First-principles data

Crystal, Space group, Theory, Remark, Result
La₅YIn₃, "P6₃/mcm, #193", r2SCAN, -, plasma frequency 1.95 eV; rms Fermi velocity 2.16 ×10⁵ m/s; resistivity times mean free path 31.6 ×10⁻¹⁶ Ω m²; lowest plasma frequency 1.74 eV; highest plasma frequency 2.31 eV; resistivity times mean free path along best axis 21.7 ×10⁻¹⁶ Ω m²
titanium tetrafluoride, "P2₁/c, #14", r2SCAN+rVV10, -, hole mass (along b) 8.4 m_e; hole mass (at 9° from [10−1]) 12 m_e; hole mass (at 24° from [101]) 22 m_e
Ta₂CrB₆, "P6/mmm, #191", r2SCAN, -, plasma frequency 5.60 eV; rms Fermi velocity 7.22 ×10⁵ m/s; resistivity times mean free path 12.2 ×10⁻¹⁶ Ω m²; lowest plasma frequency 5.09 eV; highest plasma frequency 5.83 eV; resistivity times mean free path along best axis 11.4 ×10⁻¹⁶ Ω m²
Y2SiCl2, R-3m, HSE06, -, computed least direct gap 0.86 eV; computed band gap with spin-orbit coupling 0.33 eV
V₂P₅O₁₆, "P2/c, #13", r2SCAN+U, -, volume 13.9 Å³ per atom
MgZr₂Pt₉, "P4/mmm, #123", r2SCAN, -, nearest neighbours (Zr–Pt) 2.79 Å; nearest neighbours (Mg–Pt) 2.80 Å; nearest neighbours (Pt–Pt) 2.80 Å
CaHf(AsO4)2, C2/m, r2SCAN with spin–orbit coupling, -, valence spin splitting 0.00 meV; valence spin splitting coefficient α 0.00 eV Å; conduction spin splitting 0.00 meV; conduction spin splitting coefficient α 0.00 eV Å
Ni20AlB14, Fm-3m, r2SCAN, -, elastic constant (C11) 429 GPa; elastic constant (C12) 191 GPa; elastic constant (C44) 97.0 GPa
In₃BiTe, "P2₁/m, #11", r2SCAN+rVV10, -, sunlight absorbed by an opaque piece 41 %; daylight through a 10 nm film 15 %; width of hyperbolic range 0.00 eV; mean interband ε2 from 800 to 2500 nm 30
Ca₃GaN₃, "R3m, #160", r2SCAN, -, volume 16.8 Å³ per atom
Y2In3, Cmce, r2SCAN, -, nearest neighbours (In–In) 2.86 Å; nearest neighbours (Y–In) 3.15 Å
Ca₂ZnIn, "P4/mmm, #123", r2SCAN, -, reflectance (450 nm) 59 %; reflectance (550 nm) 51 %; reflectance (633 nm) 58 %; reflectance (650 nm) 58 %
MgZr₄SnC₂, "P6̄m2, #187", r2SCAN, -, unscreened plasma energy of free electrons 3.57 eV; least unscreened plasma energy over polarisations 1.61 eV; lowest plasmon 15.97 eV; plasmonic quality −ε1/ε2 at 633 nm 0.09; sunlight absorbed by an opaque piece 47 %; daylight through a 10 nm film 33 %
Na₂LaBiTe₄, "P2/m, #10", r2SCAN with spin–orbit coupling, -, valence spin splitting 0.00 meV; valence spin splitting coefficient α 0.00 eV Å; conduction spin splitting 0.00 meV; conduction spin splitting coefficient α 0.00 eV Å
TmNiC₂, "Amm2, #38", r2SCAN, 4f levels left out, computed band gap 0.00 eV
C5H6N2O5, P-1, r2SCAN+rVV10, -, energy above hull 97 meV/atom; cohesive energy 4.96 eV/atom; density 1.83 g/cm³